Computed values

| Crystal | Space group | Method | Remark | Result |
|---|---|---|---|---|
| FeNi₄ | I4/m | PBE | - | lattice constant a 5.593 Å; lattice constant c 3.538 Å |
| AuCu₂Ti | P4/mmm | PBEsol | without LO-TO splitting | highest zone-center phonon 232 cm⁻¹ |